Computed values

When Ge(100)-p(2×2) + 1.6 O/nm², adsorbed on the bare buckled-dimer surface (1.28 nm² slab cell) is calculated with r2SCAN+rVV10 (remark: a rebuilt layer, which a real surface needn't reach; from a provisional projection), the initial mean ICOHP of intact Ge–Ge backbonds, surface Ge later bonded to 2 added O is -4.93 eV and the mean ICOHP of the intact Ge–Ge back bonds after modification, for surface Ge bonded to 2 added O is -4.90 eV.